{"formula": "CdCu₂S₃SeSi", "sg": "Cm", "case": "(010) face, outermost layer Cu, subsurface S", "xc": "r²SCAN", "E_surf [J/m²]": 0.59}
{"formula": "Zr6PtSb2", "sg": "P-62m", "case": "(10-10) surface, ending in Zr over Sb", "xc": "r²SCAN", "E_surf [J/m²]": 1.65}
{"formula": "CaO₆V₂", "sg": "C2/m", "case": "(010) face, outermost layer CaO6V2, subsurface CaO6V2", "xc": "r²SCAN", "E_surf [J/m²]": 0.66}
{"formula": "ordered In₀.₅Ga₀.₅N", "sg": "Pmc2₁", "case": "(010) face, outermost layer N, subsurface Ga", "xc": "r²SCAN", "E_surf [J/m²]": 1.69}
{"formula": "BaF₄Mg", "sg": "Cmc2₁", "case": "(110) face, outermost layer F, subsurface Ba", "xc": "r²SCAN", "E_surf [J/m²]": 0.66}
{"formula": "CuMoO₄-III", "sg": "P1̄", "case": "(001) face, outermost layer O, subsurface O and Mo", "xc": "r²SCAN", "E_surf [J/m²]": 0.37}
{"formula": "NbRu", "sg": "P4/mmm", "case": "(100) surface, ending in half a plane of Ru over Nb", "xc": "r²SCAN", "E_surf [J/m²]": 2.50}
{"formula": "CaCu₂P₂", "sg": "I4/mmm", "case": "(001) face, outermost layer a half-occupied layer of Ca, subsurface P", "xc": "r²SCAN", "E_surf [J/m²]": 0.65}